Calculated properties

Formula  Space group  System  Functional  Relative increase in electron-phonon resistivity with temperature at 300 K in r²SCAN (spin-orbit correction included, if any) [% per K]
omega-tungsten diboride  -  -  Ziman's formula (on r2SCAN's electron-phonon coupling, with PBEsol's spin-orbit correction)  0.433
gamma2′-AuCd  -  -  Ziman's formula (on r2SCAN's electron-phonon coupling, with PBEsol's spin-orbit correction)  0.337
Sc4Bi3Se  P4/mmm  spin-orbit: if heavy  Ziman's formula (on r2SCAN's electron-phonon coupling, with PBEsol's spin-orbit correction)  0.347
Nb5W3  Im-3m  spin-orbit: if heavy  Ziman's formula (on r2SCAN's electron-phonon coupling, with PBEsol's spin-orbit correction)  0.367
BaPb  Cmcm  -  Ziman's formula (on r2SCAN's electron-phonon coupling, with PBEsol's spin-orbit correction)  0.339
Zr6NiSb2  P-62m  -  Ziman's formula (on r2SCAN's electron-phonon coupling, with PBEsol's spin-orbit correction)  0.358
Ti7TaC8  Fm-3m  -  Ziman's formula (on r2SCAN's electron-phonon coupling, with PBEsol's spin-orbit correction)  0.532
CaPt3B  P4mm  -  Ziman's formula (on r2SCAN's electron-phonon coupling, with PBEsol's spin-orbit correction)  0.371
HfZr3N4  R-3m  spin-orbit: if heavy  Ziman's formula (on r2SCAN's electron-phonon coupling, with PBEsol's spin-orbit correction)  0.417
Mg5Tl3  Cmmm  -  Ziman's formula (on r2SCAN's electron-phonon coupling, with PBEsol's spin-orbit correction)  0.346
Hf6C  P-3m1  spin-orbit: if heavy  Ziman's formula (on r2SCAN's electron-phonon coupling, with PBEsol's spin-orbit correction)  0.356
Y2HfN2  Immm  -  Ziman's formula (on r2SCAN's electron-phonon coupling, with PBEsol's spin-orbit correction)  0.418
GaSnO2  R-3m  -  Ziman's formula (on r2SCAN's electron-phonon coupling, with PBEsol's spin-orbit correction)  0.371
HfTa2C3  Immm  -  Ziman's formula (on r2SCAN's electron-phonon coupling, with PBEsol's spin-orbit correction)  0.414
Hf2ZnC  Cmcm  -  Ziman's formula (on r2SCAN's electron-phonon coupling, with PBEsol's spin-orbit correction)  0.384
BaPtIn2  Cmcm  -  Ziman's formula (on r2SCAN's electron-phonon coupling, with PBEsol's spin-orbit correction)  0.342